DFT results

compound, symmetry, system, method, remark, result
Ba2LaFeO6, Fm-3m, -, LAK, not the ground state; doubtful, harmonic mean of the directional hole effective masses 1.798 mₑ
NaSr2InI2Br4, P1, at 2 GPa, r2SCAN meta-GGA, -, static k value 9